Formula, Symmetry, Method, Result
Y6GaP2S3, C2/m, r²SCAN, plasma energy ħω_p 3.21 eV; RMS Fermi velocity 5.91 ×10⁵ m/s; ρλ 29.3 ×10⁻¹⁶ Ω m²; lowest free-carrier plasma energy 2.96 eV; Drude plasma energy (maximum over directions) 3.37 eV; resistivity scaling figure of merit ρλ for the best axis 26.5 ×10⁻¹⁶ Ω m²
hafnium selenide HfSe5, Cmcm, r2SCAN+rVV10, mean Hf Bader volume 12.6 Å^3; mean Se Bader volume 28.3 Å^3
Rb2CuBrF6, I4/mmm, r²SCAN, Cu quadrupolar coupling magnitude 118 MHz; frequency of the uppermost Cu NQR line 59.1 MHz; EFG V_zz (Br) 143 ×10²¹ V/m²; asymmetry parameter of the electric field gradient at Br 0.00; Br quadrupolar coupling magnitude 1068 MHz; frequency of the uppermost Br NQR line 534 MHz
intermetallic Mg3HfCu8, P3m1, r²SCAN, calculated band gap E_g 0.0 eV
calcium vanadium oxide Ca3V2O8, R-3m, r2SCAN shifted to the HSE06 gap, energy at which direct absorption first reaches 1 per micrometre 5.28 eV; calculated absorption onset energy minus bandgap 0.24 eV; energy at which direct absorption first reaches 10 per micrometre 5.35 eV; direct optical absorption coefficient α at λ = 589 nm 0.00 per μm; maximum theoretical PV efficiency for a 0.5-micrometer-thick absorber (direct absorption only) 0.0 %
C3H8ClNO2, P2_12_12_1, HSE, calculated band gap E_g 6.4 eV
Na2InO2F, Pmmn, r²SCAN, indium 5s occupation number per atom 0.6; occupied In 5s band center relative to the valence band maximum -4.40 eV; indium 5p occupation number per atom 0.8; occupied In 5p band center relative to the valence band maximum -2.63 eV; oxygen 2p occupation number per atom 5.1; occupied O 2p band center relative to the valence band maximum -1.56 eV
zinc nickel technetium oxide ZnNiTcO4, P1, HSE, calculated band gap E_g 2.8 eV